Computed values

According to AM05, AuAlO2 in R-3m (started as R-3m) (remark: doubtful: it includes the strain energy of another functional's geometry) has an energy of formation of -1.87 eV per atom.
According to MACE-MPA-0 (machine-learned potential), CdSe₂Sn in P-6m2, hexagonal (remark: doubtful: it includes the strain energy of another functional's geometry) has an energy of formation of -0.34 eV per atom.
According to PBEsol, Zn2VAsO7 in C2/m (C2/m order with 0% unlike pairs) has an energy of formation of -1.71 eV per atom.
According to r2SCAN, zinc(II) sulfide (ZnS) in P6₃/mmc, hexagonal (remark: doubtful: it includes the strain energy of another functional's geometry) has an energy of formation of -0.64 eV per atom. In the lab, ZnS (sphalerite, F-43m) shows a formation enthalpy of -202.9 kJ/mol (298 K).
At the r2SCAN level, a sheet of ordered ZrS₁.₅Se₀.₅ (remark: doubtful: it includes the strain energy of another functional's geometry) shows an energy of formation of -1.73 eV per atom.
According to PET-OMat-S (machine-learned potential), CoPt₃Si₄ in Pm, monoclinic has an energy of formation of -0.64 eV per atom.
According to PBE+D3(BJ), ZrPtSe4 in P2/m has an energy of formation of -0.76 eV per atom.
At the PBE+D3(BJ) level, P₂Sn in P2₁/m, monoclinic shows an energy of formation of 0.05 eV per atom.
At the PBEsol level, Na2ZnSnO4 in P1 shows an energy of formation of -1.69 eV per atom.
According to LDA, Al₃BIn₄N₈ in Cm, monoclinic (remark: doubtful: it includes the strain energy of another functional's geometry) has an energy of formation of -0.67 eV per atom.
At the SCAN level, CGe₂Si₂Zr in Imm2, orthorhombic (remark: doubtful: it includes the strain energy of another functional's geometry) shows an energy of formation of 0.06 eV per atom.
At the PBEsol level, CdMgS₄Zn₂ in Cm, monoclinic shows an energy of formation of -0.90 eV per atom.